DFT results

compound	symmetry	system	theory	result
NbMn8Ru3	P3m1	neutral Mn vacancy (V_Mn) (site 1 of 4), 36-atom cell, from the pure elements	SevenNet-l3i5 (machine-learned potential)	ΔEf 1.3 eV
Ru3CoNi2Al6	I4/mmm	neutral Co-on-Ru antisite (Co_Ru) (site 2 of 2), 24-atom cell, from the pure elements	GGA-PBEsol	ΔEf 0.3 eV
ordered In0.75Ga0.25Te0.5Se0.5	Pm	sheet, 1 layer	HSE12	calculated VBM–CBM gap 2.1 eV
Sn3Ge2Si	I-4m2	(100) surface, 8.6 Å film, hydrogen-capped	r²SCAN	electron affinity (EA) 3.5 eV